| crystal | symmetry | system | theory | remark | result |
|---|---|---|---|---|---|
| Mg3Pd intermetallic | P6_3/mmc, No. 194 | r2SCAN structure | LAK + Boltzmann transport with a constant relaxation time | the same calculation in r2SCAN missed its lab check on Hall coefficients for a constant mean free path; a component's sign depends on the scattering that is assumed | ordinary weak-field Hall coefficient at 295 K (negative if electron-like) (field along a) 0.156 ×10⁻¹⁰ m³/C; ordinary weak-field Hall coefficient at 295 K (negative if electron-like) (field along c) 1.03 ×10⁻¹⁰ m³/C; ordinary weak-field Hall coefficient at 295 K (negative if electron-like) (averaged over directions) 0.448 ×10⁻¹⁰ m³/C |
| bare Si(100), with buckled dimers (p(2×2)) | - | Nb atom (in Cl2Nb; bonded to 2 Cl, and to 3 Si of the surface) of reacted NbCl5 (split into Cl2Nb (on Si) and 3 × Cl (on Si)), coverage 0.85 per nm² | HSE06 ΔSCF on r2SCAN+rVV10 geometries | not checked against measurements; other products may be lower; less sure, as electrons probably drifted into a level that the hole pulls down; less sure for a transition metal in a compound | core-level Nb 3d5/2 binding-energy shift (relative to Nb bonded to 5 Cl in gaseous NbCl5) -5.29 eV |
| aqueous conversion of [Hf(C5H7O2)(OH)3(H2O)] (octahedral, singlet, ligand bound by 2 carbonyl O) to [Hf(C5H7O2)(OH)3(H2O)2] (capped octahedral, singlet, ligand bound by 2 carbonyl O) | - | balanced by liquid water; ligand, in any protonation state: acetylacetonate | ωB97M-V/SMD//B3LYP-D4 with 12 explicit outer waters and a learned potential's vibrations | not checked against measurements; unsure by about 10 kJ/mol | standard Gibbs energy change at 25 °C 10.0 kJ/mol |
| CoCp(CO)2 adsorbed on bare α-quartz SiO2(0001), closed by siloxane bridges | - | coverage 0.70 per nm², intact | ωB97M-V//r2SCAN+rVV10 | not checked against measurements | adsorption energy (negative if bound) -0.56 eV |
| Ti(NMe2)4 adsorbed on bare RuAl(110) | - | coverage 1.00 per nm², intact | r2SCAN+rVV10 | - | net Bader charge on the adsorbate -0.13 e; work function change on adsorption -1.44 eV |
| gas-phase dissociative electron attachment e⁻ + MgH(NMe2) → Mg(NMe2)⁻ + H | - | - | CCSD(T)//ωB97X-D3(BJ) | not checked against measurements | thermochemical threshold energy at 0 K 1.76 eV |
| rutile-type TiO2 with 1 Sr and 2 Ta substituted on the Ti sublattice per 8-formula-unit cell | - | lowest arrangement found, stress-free, space group Cm, the ideal rutile cell's axes a ≤ b | PBEsol on r2SCAN+rVV10 geometries | this method missed its lab check | optical permittivity along a 5.40; optical permittivity along b 5.40; optical permittivity along c 6.27 |
| an O vacancy with added N near the interface of amorphous HfO2 on amorphous InGa3Zn2O8 | - | 2.5 Å into the amorphous InGa3Zn2O8 from interface 1 | HSE06 | one site in one model; includes a wider rearrangement of the stack; not checked against measurements | binding energy (positive if bound) relative to a free N atom (charge +1 before and after) 3.70 eV; binding energy (positive if bound) relative to a free N atom (charge 0 before and after) 3.72 eV; binding energy (positive if bound) relative to a free N atom (Fermi level at the CBM of amorphous InGa3Zn2O8) 4.06 eV |